{"compound": "bare (10-10) face of ruthenium", "system": "bis(ethylcyclopentadienyl)ruthenium adsorbed on a full inhibitor layer of aniline (bound by aniline → C6H6N* + ½ H2; 3.3 per nm²), less one molecule per cell,, 0.92 nm² cell", "method": "rev-vdW-DF2//r2SCAN+rVV10", "remark": "not checked against measurements; crowded by its periodic images; its electronic state is in doubt; r2SCAN+rVV10's magnetism here may be an artefact", "non-dissociative adsorption energy (negative if bound) [eV]": -1.11}
{"compound": "native cobalt oxide, modelled as wurtzite CoO(0001) with 5.7 bridging OH/nm²", "system": "(1-ethyl-1,4-cyclohexadiene)(ethylbenzene)ruthenium adsorbed, 1.40 nm² cell", "method": "HSE06-D3(BJ)//r2SCAN+rVV10", "remark": "not checked against measurements; crowded by its periodic images", "non-dissociative adsorption energy (negative if bound) [eV]": -1.04}
{"compound": "hydroxylated monoclinic ZrO2(-111) facet bearing 4.5 bridging OH groups per square nanometer", "system": "H2 adsorbed on a full inhibitor layer of ethanol (bound by EtOH + OH* → C2H5O* + H2O; 4.5 per nm²), 1.33 nm² cell", "method": "r2SCAN+rVV10", "remark": "this method missed its lab check on layers' densities and losses", "non-dissociative adsorption energy (negative if bound) [eV]": -0.12}
{"compound": "bare (110) face of tungsten", "system": "H2O adsorbed on a full inhibitor layer of (dimethylamino)dimethyl(octyl)silane (bound by SiMe2(nOct)(NMe2) → SiC11H26N* + CH3*; 1.3 per nm²), 1.48 nm² cell", "method": "r2SCAN+rVV10", "remark": "this method missed its lab check on layers' densities and losses", "non-dissociative adsorption energy (negative if bound) [eV]": -0.31}